{"formula": "shorted FeCAP made of (001)-oriented Pca21 Hf0.5Zr0.5O2 and (111)-oriented, titanium-terminated TiN electrodes", "case": "10 cation planes thick, ordered alloy, rock-salt TiN strained to fit the film, abrupt single-domain model, polarization counted from cubic fluorite, planes counted from the interface that the polarization points away from", "xc": "r2SCAN+rVV10", "remark": "not checked against measurements; the film became distorted at an interface", "cation–anion polar displacement along the film normal in cation plane 8 [angstrom]": 0.27, "cation–anion polar displacement along the film normal in cation plane 9 [angstrom]": 0.18}
{"formula": "the first intermediate in the aqueous cleavage of the Si-N bond of Si(NH2)3-NHBH2 (a cluster model of SiBN) by water", "case": "3 further explicit waters, in pure water, associative path; at this point: adduct", "xc": "B3LYP-D4/C-PCM", "silicon–nitrogen separation along the bond to the leaving group [angstrom]": 1.832, "new-bond length d(Si–O) [angstrom]": 1.689, "∠(new bond, bond to LG) [deg]": 95}
{"formula": "AlH(CH3)2Cl* + TiCl3* -> Ti(CH3)Cl3* + AlH(CH3)Cl* on γ-TiAl(110) with Al termination", "xc": "optB88-vdW//rev-vdW-DF2", "remark": "this method puts whole depositions too far uphill; a bond is so stretched that an adsorbate may be little more than its pieces", "reaction energy at infinite separation of the adsorbed species [eV]": -0.48}
{"formula": "full-Heusler LiIrGa2", "case": "structure optimized with r2SCAN", "xc": "r2SCAN + Boltzmann transport with a constant mean free path", "remark": "this method missed its lab check", "ordinary RH (295 K, B → 0) [×10⁻¹⁰ m³/C]": 0.400}
{"formula": "polar orthorhombic (Pca21) HfO2 with Te on 3.12% of the cation sites", "case": "no applied stress, one quasirandom Hf31TeO64 supercell, single-domain homogeneous reversal, Pbcm-mediated, O crossing from one side of the cation planes to the other", "xc": "r²SCAN", "remark": "not checked against measurements", "ferroelectric switching barrier [meV per formula unit]": 184.7, "ΔE between final and initial polarization states, E_final − E_initial, with dopants kept on their original sites [meV per formula unit]": 0.0, "Ps = ΔP/2 along the c axis [μC/cm²]": 71.0}
{"formula": "otherwise H-terminated 4H-SiC(000-1) with bilayer steps", "case": "reaction SiH2Cl2(g) → SiHCl2* + H* (dissociative adsorption; SiHCl2 goes to the C atom and H to the Si atom) at an atom of a step's edge and a top atom bonded to it (bare Si and bare C), 2.62 nm² simulation cell", "xc": "RPBE//r2SCAN+rVV10", "remark": "not checked against measurements", "adsorption energy before reaction (negative if bound) [eV]": 0.23, "ΔE_rxn from the separated reactants to the product [eV]": -2.26}
{"formula": "hydroxylated m-HfO2(001) [7.6 bridging OH nm⁻², 7.6 OH nm⁻² → Br]", "case": "reaction OH(surface) + 1/2 Br2(g) → Br(surface) + 1/2 O2(g) + 1/2 H2(g), in-plane supercell area: 1.05 nm2", "xc": "r2SCAN+rVV10", "remark": "not checked against measurements", "mean reaction energy between zero coverage and this coverage [eV]": 2.15}
{"formula": "rock-salt zirconium nitride", "xc": "r2SCAN + SOC", "remark": "not checked against measurements", "total Fermi surface area, summed over both spins [Å⁻²]": 45.5, "⟨vF⟩ [×10⁵ m/s]": 10.8, "DOS at EF [states/(eV atom)]": 0.324}
{"formula": "amorphous SiOCN (hydrogen content 11 at.%, cell composition Si40O40N18C10H14)", "case": "one Xe atom, lowest-energy solute site in one amorphous cell, centred 2.95 Å from the nearest atom of the solute-free host, minimum solute–host separation r(Xe–H) = 2.97 Å", "xc": "r2SCAN+rVV10", "remark": "not checked against measurements; the glass is a bond-switching model", "solution energy E_sol (gas-phase reference, negative = bound) [eV]": -0.40, "zero-point energy (ZPE) contribution to the energy of solution [eV]": 0.01}
{"formula": "lone rhenium atom on a free-standing one-layer 1H-MoS2 membrane with one vacant S column (two S atoms missing)", "xc": "r2SCAN+rVV10", "remark": "this method missed its lab check; a second code binds it more weakly", "adsorption energy at the most stable site, relative to the isolated atom (positive = bound) [eV]": 4.48, "energy at the top of the pass-through barrier, relative to the atom far from the sheet [eV]": -2.18}
{"formula": "gaseous InMe(acac)", "case": "name: (acetylacetonato)(methyl)indium", "xc": "ωB97M-V//ωB97X-D3(BJ)", "contribution of indium 5s atomic orbitals to the molecular orbital holding the excess electron in the relaxed anion [%]": 33, "contribution of indium 5p atomic orbitals to the molecular orbital holding the excess electron in the relaxed anion [%]": 29, "contribution of carbon 2p atomic orbitals to the molecular orbital holding the excess electron in the relaxed anion [%]": 26, "contribution of carbon 2s atomic orbitals to the molecular orbital holding the excess electron in the relaxed anion [%]": 4, "share of the attached electron's orbital in the relaxed anion not accounted for by the isolated atoms' occupied shells [%]": 4, "root-mean-square radius of the excess electron's orbital at the optimized anion geometry [angstrom]": 2.2}
{"formula": "hexagonal LaAuSb", "sg": "P6_3/mmc", "case": "structure optimized with r2SCAN", "xc": "HSE", "remark": "without dispersion, so weakly bound layers or chains may lie too far apart; its Fermi surface is small, so slight doping could change this greatly; this method found a gap on its coarse mesh, which may be false", "ρ₀λ product along a (constant mean free path approximation) [×10⁻¹⁶ Ω m²]": 414, "ρ₀λ product along c (constant mean free path approximation) [×10⁻¹⁶ Ω m²]": 744, "ratio λ/⟨σ⟩ of mean free path to direction-averaged conductivity (constant λ) [×10⁻¹⁶ Ω m²]": 486}
{"formula": "hexagonal aluminum nitride", "sg": "P6_3mc", "case": "WZ, (11-22)[11-2-3] shear loading, other σij = 0", "xc": "r²SCAN", "shear-induced dilatation at 1.4% shear strain [%]": -0.1, "shear-induced dilatation at 3.5% shear strain [%]": -0.2, "shear-induced dilatation at 7% shear strain [%]": -0.4, "shear-induced dilatation at 10.5% shear strain [%]": -0.9, "shear-induced dilatation at 12.2% shear strain [%]": -1.3, "shear-induced dilatation at 14% shear strain [%]": -1.7}
{"formula": "the asymmetric 44.4° grain boundary (1 -11 5)/(-1 -1 1) (Σ21) in bcc W", "xc": "LAK + Landauer transport", "remark": "the same calculation in r2SCAN missed its lab check; a form of nearly equal energy has another resistance", "AR [fΩ m²]": 1.46, "average electron reflection coefficient, incident from the (1 -11 5) grain [%]": 52.4, "average electron reflection coefficient, incident from the (-1 -1 1) grain [%]": 51.6, "areal Landauer conductance [×10¹⁵ S/m²]": 0.3569}
{"formula": "a single Mo adatom on monolayer MoS2 under 1.5% of biaxial tension", "xc": "rev-vdW-DF2", "remark": "the same calculation in r2SCAN+rVV10 missed its lab check on metal adatoms; the adatom is metastable, as it's lower once it enters or rearranges the surface", "adatom adsorption energy E_ads (gas-phase atom as zero, negative if bound) [eV]": -1.838}
{"formula": "freestanding (110)-oriented ZrO2 thin film 8 cation layers thick, cut from the ferroelectric orthorhombic Pca2_1 phase", "case": "biaxially strained by +3%, bare surfaces, polar axis [001]", "xc": "r2SCAN+rVV10", "remark": "not checked against measurements; the k-mesh can miss a band edge", "electron affinity E_vac − EC (bulk EC, avg. of both faces) [eV]": 1.83}
{"formula": "Al(CH3)3Br* → Al(CH3)2Br* + CH3* on Al/Sc-terminated Al3Sc(111)", "xc": "optB88-vdW//rev-vdW-DF2", "remark": "this method puts whole depositions too far uphill; an adsorbate has partly split", "reaction energy at infinite separation of the adsorbed species [eV]": -0.45}
{"formula": "monoclinic IGZO", "sg": "P2/m", "case": "V_Zn-V_Zn associate, ordered-cation model, ground-state structure for each q", "xc": "r²SCAN", "remark": "not checked against measurements", "relaxation volume (charge state -1, electron reservoir at the VBM) [Å³]": -1.6, "relaxation volume of the defect with charge -1, electron chemical potential at the CBM [Å³]": -4.8}
{"formula": "β-Si3N4(0001) terminated with 6.0 NH2 and 6.0 NH groups per nm²", "case": "reaction N-H* + SiH2Cl2 → N-SiH2Cl* + HCl (first ligand exchange), 1.50 nm² simulation cell", "xc": "r2SCAN+rVV10", "remark": "this method missed its lab check on barriers; the saddle may be that of another motion", "barrier height referenced to the adsorbed state [eV]": 0.35, "saddle-point energy relative to the separated reactants [eV]": -0.20, "Ea,rev (from adsorbed products) [eV]": 0.46, "energetic span of the reaction path, desorption included (largest rise from any state to a later one) [eV]": 0.72}
{"formula": "cubic scandium oxide", "case": "Zr_Sc defect, substitutional 8a site bonded to 6 O, mean bond length at the site 2.12 Å, atoms exchanged with the pure elemental phases", "xc": "HSE", "remark": "a hybrid suits this metal reservoir poorly; not checked against measurements", "formation energy ΔEf with the Fermi level at the center of the bandgap [eV]": -0.25, "lowest-formation-energy charge state at midgap [e]": 1, "E_form at the VBM (q = +1) [eV]": -3.11, "E_form at the VBM (q = 0) [eV]": 1.98, "E_form at the VBM (q = -1) [eV]": 7.24}
{"formula": "gas-phase dissociative ionization e⁻ + Cu(acac)(C2H4) → Cu(C2H4) + acac⁺ (rearranged) + 2 e⁻", "case": "acac: acetylacetonato", "xc": "ωB97M-V//ωB97X-D3(BJ)", "remark": "not checked against measurements", "Eth (thermochemical, 0 K) [eV]": 12.97}
{"formula": "anatase TiO2", "case": "(001) film at -2% biaxial strain, space group I41/amd", "xc": "DD-PBE0 on r2SCAN+rVV10 geometries", "remark": "not checked against measurements", "computed band gap Eg [eV]": 3.72}
{"formula": "gas-phase reaction Pt(dmp)2 → Pt(dmp) + dmp", "case": "dmp: 3-dimethylaminopropyl", "xc": "a collision-limit estimate on ωB97M(2)//PBE0-D3(BJ)", "remark": "not checked against measurements", "maximum possible log10 k∞ at 200 °C, k∞ in s⁻¹": -26.3, "maximum possible log10 k∞ at 300 °C, k∞ in s⁻¹": -17.7, "maximum possible log10 k∞ at 400 °C, k∞ in s⁻¹": -11.6}
{"formula": "diamond-cubic Ge", "sg": "Fd-3m", "case": "vacancy of Ge next to interstitial H, net spin 0 μB at charge -1 and 1 μB at charge -2", "xc": "HISS", "remark": "the spin is unsure; such values missed their lab check", "0 K emission peak width (FWHM) for capture of a CBM electron by the -1 charge state [eV]": 0.09, "emission FWHM at 0 K for hole capture in charge state -2 [eV]": 0.05}
{"formula": "12-cation-layer free-standing (100) slab of NaCl-type MgO (Fm-3m)", "case": "clean surface", "xc": "r2SCAN+rVV10", "remark": "not checked against measurements; the k-mesh can miss a band edge", "ionisation potential averaged over the two faces [eV]": 5.46, "mean electron affinity of the two faces [eV]": 1.20, "computed band gap Eg (counting any surface states) [eV]": 4.26}
{"formula": "amorphous Al2O3 on amorphous InGa3Zn2O8", "case": "O atom (bonded to 1 Ga at 1.87 Å, 1 Hf at 1.97 Å and 1 Zn at 2.01 Å; bonded to the added Hf; 1.4 Å into the amorphous InGa3Zn2O8 from the interface) at Hf on Ga's site with added H (charge +2; 2.5 Å into the amorphous InGa3Zn2O8 from the interface) in a stack", "xc": "HSE06 ΔSCF", "remark": "atoms' shifts narrowly missed their lab check; one small model of the interface; includes a wider rearrangement of the stack", "EB − ⟨EB⟩ for O 1s (average taken inside the amorphous InGa3Zn2O8 without the defect) [eV]": -0.15}
{"formula": "gaseous Ge(OH)3⁺", "case": "singlet, cation of: trihydroxogermanium", "xc": "ωB97X-D3(BJ)", "zero-point vibrational energy [eV]": 1.151, "smallest harmonic wavenumber [1/cm]": 215, "highest harmonic frequency [1/cm]": 3800}
{"formula": "Re_4 on single-layer WSe2", "case": "energetically preferred 3D or upright adsorption geometry", "xc": "r2SCAN+rVV10", "shortest Re-Re internuclear distance in the cluster [angstrom]": 2.21, "min. distance to a surface selenium atom [angstrom]": 2.36, "net Bader charge of the cluster [e]": 0.63, "cluster net spin magnetic moment from Hirshfeld analysis [μB]": 1.6, "E_adh, frozen free-cluster reference (positive = bound) [eV]": 3.86}
{"formula": "gaseous ZnMe(vinyl)", "case": "name: methyl(vinyl)zinc", "xc": "r2SCAN-D4//ωB97X-D3(BJ)", "remark": "not checked against measurements", "ionisation energy (vertical) [eV]": 9.14, "adiabatic ionisation energy [eV]": 8.69}
{"formula": "Si3Ge in the P-4m2 structure with 2.08% substitution of Ge by Sn (2.5×10²⁰ cm⁻³)", "case": "atomically ordered alloy, neutral dopants on a regular lattice, r2SCAN cell of the dopant-free crystal, SOC off", "xc": "TASK on r2SCAN geometries", "remark": "not checked against measurements", "root-mean-square matrix element for electron scattering by dopants, multiplied by the cell volume, at wavevector transfer 0.38 Å⁻¹ and 0.18 eV from the band edge [eV Å³]": 20}
{"formula": "gas-phase reaction AlI3 → AlI2 + I", "xc": "a collision-limit estimate on r2SCAN-D4//PBE0-D3(BJ) with Lindemann falloff", "remark": "not checked against measurements", "upper-limit log10 k (k in s⁻¹) at 300 °C with 100 Pa of N2 as bath gas": -14.8}
{"formula": "pristine Co(0001)", "case": "Cl atom (in ClSi; bonded to Si) of reacted Si2Cl6 (split into Cl3Si2 (on Co) and 3 × Cl (on Co)), adsorbed at an areal density of 1.19/nm²", "xc": "PBEsol ΔSCF on r2SCAN+rVV10 geometries", "remark": "not checked against measurements; other products may be lower", "Cl 2p3/2 XPS chemical shift referenced to Cl bonded to Si in the free Si2Cl6 molecule after addition of the adsorbate-free surface's work function [eV]": -2.15}